crystal; system; method; remark; result
decomposition of SiH3N(CH3)2* to N(CH3)2* + SiH3* on CH2CHCH2-covered Co/Si-terminated CoSi(100) at 3.4 CH2CHCH2/nm²; 1.17 nm² cell; r²SCAN+rVV10//rev-vdW-DF2; "the same calculation in rev-vdW-DF2 missed its lab check on clean surfaces' barriers; an adsorbed state may be short-lived; it may split as it lands; the layer rearranges into a higher form than its reference, and a lower one may exist; only an estimate, as no saddle converged; the slab's lower magnetic state isn't used"; barrier height from the adsorbed reactant to the transition state 1.53 eV
amorphous indium gallium zinc oxide with an atomic ratio of In:Ga:Zn = 1:1:4; "In atom (neighbours O at 2.10, 2.11, 2.12, 2.18 and 2.19 Å; nearest metal Zn at 3.03 Å; 5.19 Å from the defect) at an O vacancy with one H 2.5 Å away (charge 0; as H on metal; the missing O was bonded to 1 In, 1 Ga and 2 Zn; the metals nearest to the vacant site are Ga at 1.8 Å, Zn at 2.1 Å, In at 2.4 Å, Zn at 2.5 Å and Ga at 3.3 Å)"; LAK on r²SCAN geometries; "not checked against measurements; a learned potential made the glass; the isotropic part lacks core polarization; this form is never the stable one in HSE06"; "¹¹⁵In hyperfine tensor average (Axx + Ayy + Azz)/3 36.9 MHz; principal ¹¹⁵In hyperfine coupling constant of least magnitude 35.5 MHz; principal ¹¹⁵In hyperfine coupling constant of intermediate magnitude 35.7 MHz; principal value of A(¹¹⁵In) with the largest magnitude 39.5 MHz"
m-ZrO2; (Ge_Zr + Al_Zr) complex, charge -1; r²SCAN; -; "atoms-in-molecules (AIM) charge of one oxygen atom 2.9 Å from the defect's center -1.38 e; atoms-in-molecules (AIM) charge of one zirconium atom 3.0 Å from the defect's center 2.67 e; atoms-in-molecules (AIM) charge of one oxygen atom 3.0 Å from the defect's center -1.42 e; atoms-in-molecules (AIM) charge of one oxygen atom 3.4 Å from the defect's center -1.30 e; 2-atom average QTAIM charge for the lower-valued of 2 kinds of O site 3.8 Å from the defect centre -1.42 e; Bader charge of one O atom 3.8 Å from the defect center (higher value of the 2 types at that distance) -1.33 e"
dissociation of adsorbed Al(C2H5)Cl2 into Al(C2H5)Cl* and Cl* on Al-terminated NiAl(100); -; rev-vdW-DF2; this method puts whole depositions too far uphill; reaction energy E_rxn, non-interacting separate adsorbates 0.02 eV